We ran r2SCAN+rVV10 on monoclinic P1 Se1 Sn4 Te2 (P2/m) and found that its ρ × λ (worst axis) is 28.9 ×10⁻¹⁶ Ω m².
When tetragonal Ag1 Ba2 N1 Pt1 (P4/mmm) is calculated with r2SCAN+rVV10, the spectral reflectance R(λ) at 450 nm is 43 %, the spectral reflectance R(λ) at 550 nm is 34 %, the spectral reflectance R(λ) at 633 nm is 39 % and the spectral reflectance R(λ) at 650 nm is 40 %.
When BaIr2GaP (I4mm) is calculated with r²SCAN, the average volume per atom is 20.7 Å^3/atom.
We ran r²SCAN on hexagonal Bi1 In1 Mg14 (P-6m2) and found that its shear modulus G is 17.7 GPa, its Young's modulus is 46.5 GPa, its Poisson ratio is 0.31, its density ρ is 3.01 g cm⁻³, its bulk modulus is 41.8 GPa and its universal elastic anisotropy index is 0.08.
We ran r2SCAN+rVV10 shifted to the HSE06 gap on orthorhombic La2 S4 Zn1 (Pnma) and found that its long-wavelength refractive index is 2.30, its high-frequency dielectric constant ε_∞ is 5.28, its real part of the complex refractive index at 589 nm is 2.42, its birefringence Δn at long wavelengths is 0.046, its birefringence (λ = 589 nm) is 0.056 and its constringence is 15.
When Ba3Sb2F (Cmcm) is calculated with HSE, the computed band gap including spin-orbit coupling is 0.00 eV.
We ran r²SCAN on orthorhombic Mn3 Si4 Ti2 (Cmce) and found that its ρ × λ (worst axis) is 25.5 ×10⁻¹⁶ Ω m² and its current spin polarization is 14 %.
When tetragonal Fe1 N1 Ni2 Zn1 (P4/mmm) is calculated with r²SCAN, the unscreened plasma frequency is 3.06 eV, the RMS Fermi velocity is 3.33 ×10⁵ m/s, the product of resistivity and mean free path is 18.5 ×10⁻¹⁶ Ω m², the lowest Drude plasma frequency is 2.71 eV, the maximum plasma frequency is 3.22 eV and the resistivity × MFP along the best axis is 17.0 ×10⁻¹⁶ Ω m².
We ran HSE on Sr2CoMoO6 (C2/m) and found that its largest unsigned sphere-projected magnetic moment among cobalt sites is 2.63 Bohr magnetons.
We ran r2SCAN+U on BiMg2CrO6 (Cmcm) and found that its c-axis hole mass m_h,c is 2.0 m₀, its hole effective mass along a is 2.1 m₀ and its effective hole mass parallel to b is 28 m₀.
When cubic Ag1 Mg1 Sn1 (F-43m) is calculated with r²SCAN, the formation energy is -0.15 eV/atom.
We ran r²SCAN on Sc2RhAu6 (C2/m) and found that its lightness (L*) is 79, its CIE 1976 a* coordinate is -3, its CIELAB b* is 5 and its colour coordinate C* (CIELAB) is 5.
We ran r²SCAN on monoclinic In1 K2 Li1 Mo3 O12 (P21) and found that its size of the In NMR quadrupolar coupling C_Q is 42.4 MHz and its highest-frequency In NQR line is 6.78 MHz.
When La12Co5Pd (C2/m) is calculated with r2SCAN+rVV10, the nearest-neighbour La–Co distance is 2.73 Å and the nearest-neighbour La–Pd distance is 2.92 Å.
We ran r²SCAN on hexagonal Mg1 P1 Pd1 (P-62m) and found that its lightness (L*) is 61, its CIE 1976 a* coordinate is -8, its CIELAB b* is -12 and its colour coordinate C* (CIELAB) is 15.
We ran r²SCAN on rhombohedral F6 Pd1 Se1 (R-3) and found that its formation energy is -1.53 eV/atom.